Simulation summary

* iron fluoride FeF₂ (P4₂/mnm), (001) facet, d_slab = 4.2 Å: PBE (remark: not the ground state; doubtful: it includes the strain energy of another functional's geometry) γ_surf 0.48 J/m2